Calculated properties

| crystal | symmetry | method | result |
|---|---|---|---|
| CdF6GaLi | P-31c, no. 163 | DFT-r2SCAN | hole mass (in the ab plane) 2.6 m_e; hole mass (along c) 1.7 m_e |
| Rb2K2HgAs2 | R-3m | r2SCAN+rVV10 | hole mass (in the ab plane) 2.2 m_e; hole mass (along c) 4.3 m_e |
| Rb3PrSm2Te6 | C2/m | r2SCAN+rVV10 | hole mass (along b) 0.39 m_e; hole mass (along a) 0.39 m_e; hole mass (normal to the ab plane) 2.3 m_e |
| Sr2BiGaS5 | Cmc21 | r2SCAN+rVV10 | hole mass (along a) 0.69 m_e; hole mass (along c) 0.95 m_e; hole mass (along b) 1.8 m_e |